We ran RPBE on Ba2ZrPbO6 (space group P4/mmm) and found that its formation enthalpy is -2.4 eV/atom.